Simulation summary

At the LDA level, TiO2:Sn (α-PbO2 structure, 5 Sn_Ti in the 8-f.u. cell) (single SQS, relaxed to zero stress) (remark: the same calculation in r2SCAN+rVV10 missed its lab check; these methods wrongly put other TiO2 phases below rutile; the α-PbO2-type cell's phonons weren't tested) shows a relative phase energy E − E(rutile) of -13.2 meV per formula unit.